Si7Ge9 (space group P3m1), +0.8% uniaxial deformation along [0001]; PET-OMat-S (machine-learned potential); frequency of the lowest Γ-point optical mode (negative values denote imaginary frequencies): 38.43 1/cm